DFT results

| Compound | Symmetry | System | Theory | Remark | Result |
|---|---|---|---|---|---|
| monoclinic hafnium dioxide | - | Y_{Hf}–F_{O} pair, ground-state configuration in each charge state | HSE06 | not checked against measurements | relaxation volume in charge state 0 6.4 Å^3; strain derivative of the formation energy in charge state 0 under tensile biaxial strain in the (001) plane -112 meV/%; strain derivative of the defect formation energy under uniaxial tension along [100], charge state 0 -45 meV/% |
| 3C-SiC | F-43m | Au on Si's site, in its lowest form at each charge | r²SCAN | the spin is unsure; not checked against measurements | relaxation volume ΔV_rel of the -1 charge state, Fermi energy at the valence band edge 9.3 Å^3; Ω_rel for q = -1 with EF at the conduction-band minimum 9.8 Å^3; linear strain dependence of the formation energy under in-plane biaxial tension on (001), defect charge -1, Fermi level pinned at the valence band edge -179 meV/%; rate of change of the formation energy with uniaxial-stress tensile strain along [110], q = -1, Fermi energy at the valence band edge, lowest value over orientations -108 meV/%; max ∂E_form/∂ε for [110] uniaxial stress, tension positive, maximum taken over orientations, charge state q = -1, εF = VBM -82 meV/% |
| sinoite (disilicon dinitride oxide) | - | P_{Si}–F_{O} pair, ground-state configuration in each charge state | HSE06 | not checked against measurements | relaxation volume ΔV_rel of the +1 charge state, Fermi energy at the valence band edge 3.1 Å^3; Ω_rel for q = +1 with EF at the conduction-band minimum 12.4 Å^3 |
| α-quartz silicon dioxide | - | S_{O}–As_{Si} pair, ground-state configuration in each charge state | r²SCAN | not checked against measurements | relaxation volume ΔV_rel of the -1 charge state, Fermi energy at the valence band edge 34.2 Å^3; Ω_rel for q = -1 with EF at the conduction-band minimum 19.3 Å^3; linear strain dependence of the formation energy under in-plane biaxial tension on (001), defect charge -1, Fermi level pinned at the valence band edge -163 meV/%; rate of change of the formation energy with uniaxial-stress tensile strain along [100], q = -1, Fermi energy at the valence band edge, lowest value over orientations -109 meV/%; max ∂E_form/∂ε for [100] uniaxial stress, tension positive, maximum taken over orientations, charge state q = -1, εF = VBM -28 meV/% |
| diamond-cubic Ge | Fd-3m | C on Ge's site next to Sn on Ge's site, in its lowest form at each charge | DD-r2SCAN | - | relaxation volume in charge state 0 -16.1 Å^3; strain derivative of the formation energy in charge state 0 under tensile biaxial strain in the (001) plane 97 meV/%; strain sensitivity of the defect formation energy under [110] uniaxial tensile stress, signed minimum over orientations (q = 0) 43 meV/%; strain derivative of the defect formation energy for uniaxial stress along [110] (tensile strain positive), charge state 0, maximum over defect orientations 52 meV/% |
| ZB gallium(III) arsenide | - | Li_{i}–Ga_{As} pair, ground-state configuration in each charge state | HSE06 | - | relaxation volume in charge state 0 11.7 Å^3; min. slope of formation energy vs. (001) biaxial tensile strain across orientational variants of the defect, charge 0 -74 meV/%; upper bound over defect orientations of the formation energy change per unit tensile biaxial strain in the (001) plane, defect charge 0 -54 meV/%; strain sensitivity of the defect formation energy under [110] uniaxial tensile stress, signed minimum over orientations (q = 0) -51 meV/%; strain derivative of the defect formation energy for uniaxial stress along [110] (tensile strain positive), charge state 0, maximum over defect orientations -2 meV/% |
| HfZrO4 | Pc | W on Hf's site next to Y on Hf's site, an ordered alloy, in its lowest form at each charge | DD-r2SCAN | not checked against measurements | relaxation volume in charge state 0 2.7 Å^3 |
| w-aluminum nitride | - | H_{i}–Ca_{Al} pair, ground-state configuration in each charge state | r²SCAN | not checked against measurements | relaxation volume ΔV_rel of the +1 charge state, Fermi energy at the valence band edge 14.1 Å^3; Ω_rel for q = +1 with EF at the conduction-band minimum 20.8 Å^3; linear strain dependence of the formation energy under in-plane biaxial tension on (001), defect charge +1, Fermi level pinned at the valence band edge -206 meV/%; rate of change of the formation energy with uniaxial-stress tensile strain along [100], q = +1, Fermi energy at the valence band edge, lowest value over orientations -74 meV/%; max ∂E_form/∂ε for [100] uniaxial stress, tension positive, maximum taken over orientations, charge state q = +1, εF = VBM -73 meV/% |
| m-zirconium oxide | - | Nb_{Zr}–Ga_{Zr} pair, ground-state configuration in each charge state | DD-r2SCAN | the pair may not be bound; not checked against measurements | relaxation volume ΔV_rel of the -2 charge state, Fermi energy at the valence band edge 1.2 Å^3; Ω_rel for q = -2 with EF at the conduction-band minimum 0.6 Å^3 |